Calculated properties

Task: estimate the AM05 result for Ti3NiSi4 (Pm, No. 6).
Answer: V/N 14 Å3/atom

Q: What does PBE give for CoCuIn3 (P3m1, No. 156) (+1% biaxial strain in the (11-20) plane)?
A: The relative change in the (11-20) interplanar spacing is -0.887 %.

Task: estimate the SevenNet-0 (machine-learned potential) result for Pt2Ni2GeSi3 (Pm, No. 6) (+1.6% biaxial strain in the (001) plane, other dimensions held).
Answer: strain energy per atom 7.374 meV/atom and mean in-plane stress σ∥ (positive = tensile) 4.993 GPa

Task: estimate the r²SCAN+rVV10 result for HfSO5 (Pnma, No. 62) (remark: doubtful: it includes the strain energy of another functional's geometry).
Answer: formation energy -2.5 eV atom⁻¹

Task: estimate the PBE result for TiN (Fm-3m, No. 225) (on the lattice of HfN) (remark: without LO-TO splitting).
Answer: highest optical phonon frequency at Γ 292 cm-1

Q: What does PET-OMat-S (machine-learned potential) give for Fe3NiB2 (Fmm2, No. 42) (+2% biaxial strain in the (001) plane)?
A: The strain energy per atom is 8.910 meV/atom and the mean in-plane stress σ∥ (positive = tensile) is 7.719 GPa.

Task: estimate the PBE+D3(BJ) result for In2TeSe (R3m, No. 160).
Answer: unit-cell parameter a 4.190 Å, lattice parameter c 25.44 Å, crystallographic density Dx 5.618 g cm⁻³ and average nearest-neighbor distance 2.755 Å

Task: estimate the PBE+D3 result for AgCuS2 (P21/c, No. 14).
Answer: DOS within ~0.2 eV of EF 0.395 states/eV per atom